Calculated properties

We ran HISS on N on O's site in amorphous InGaZnO4 (cooled at 270 K/ps) (at an O site originally bonded to Ga at 1.87 Å, Ga at 1.92 Å, In at 2.18 Å, Zn at 2.22 Å) (remark: a learned potential made the glass; not checked against measurements, and a related check on crystals missed; one site in one model; may include the glass's own relaxation) and found that its transition level below conduction band (+1/-1) is 1.32 eV and its transition level above valence band (+1/-1) is 1.86 eV.
When a substrate-free Hf0.5Zr0.5O2 film 6 cation layers thick, cut parallel to the (110) plane of the tetragonal P42/nmc crystal (indexing cell: 3.6 × 3.6 × 5.2 Å, cation order: alternating Hf/Zr planes, biaxial strain: -3%, adsorbates: none) is calculated with r2SCAN on r2SCAN+rVV10 geometries (remark: not checked against measurements; it may have no barrier to the lower form; only metastable), the surface energy (mean of both faces, relative to the equally strained crystal) is 1.7 J/m², the energy relative to the bulk monoclinic (P21/c) phase without strain is 656.8 meV per cation and the magnitude of the difference between its faces' vacuum levels is 0.00 eV.
When the etch step (*Si)SiH2Cl + HF(g) + H2O(g) → *SiH + H2O(g) + SiH2ClF(g) (HF breaking the last Si-Si back bond, with H2O as the proton's relay) on H-covered Si(111) with one adatom bound to each topmost Si (A_cell = 1.15 nm²) is calculated with r2SCAN+rVV10, the change in the cell's outward dipole (after the step, with any gaseous product gone, from the surface before the step) is 0.10 e Å.
We ran HSE06 on the Σ17 (410)[001] symmetric tilt grain boundary in rutile SnO2 (remark: not checked against measurements; a lower structure may exist; may depend on the cell's size) and found that its grain boundary energy is 1.612 J/m².
We ran r2SCAN on diffusion of interstitial sodium in 3C-carborundum in F-43m (path: the lowest for long-range travel, charge +1) (remark: not checked against measurements) and found that its migration barrier at a hydrostatic volume change of -1.5% is 1.968 eV, its migration barrier at a hydrostatic volume change of +1.5% is 1.927 eV, its migration barrier at -2% biaxial strain in the (001) plane in the most favourable orientation is 1.973 eV, its migration barrier at +2% biaxial strain in the (001) plane in the most favourable orientation is 1.900 eV, its migration barrier at -1% strain under uniaxial stress along [110] in the most favourable orientation is 1.877 eV and its migration barrier at +1% strain under uniaxial stress along [110] in the most favourable orientation is 1.861 eV.
We ran ωB97M-V//ωB97X-D3(BJ) on the gas-phase dissociation BMe2(SMe) → BMe2 + SMe (remark: not checked against measurements) and found that its bond dissociation energy at 0 K is 4.59 eV.
We ran transition-state theory on ωB97M-V//r2SCAN+rVV10 on tricarbonyl(cycloheptatriene)molybdenum adsorbed on a full inhibitor layer of (dimethylamino)trimethylsilane (bound by SiMe3(NMe2) + H* → SiC3H9* + C2H7N; 2.7 per nm²) on a-Al2O3 with an OH site density of 7.2 sites/nm² (1.11 nm² surface unit cell, gas-phase pressure of 10 Pa) (remark: not checked against measurements; one patch of a glass that a learned potential made; the slab has a lower form; with estimated vibrations) and found that its log10 of the equilibrium fractional coverage by the intact molecule, ignoring reactions (250 °C) is -6.3.
We ran rev-vdW-DF2 on the elementary step CF2* + * → CF* + F* on Rh(111) and found that its F-C distance in the transition state (breaking bond) is 1.85 Å, its magnitude of the transition state's imaginary frequency (rigid slab) is 323 cm-1, its net Bader charge on the adsorbate in the transition state is -0.56 e and its zero-point correction to the forward barrier is -0.04 eV.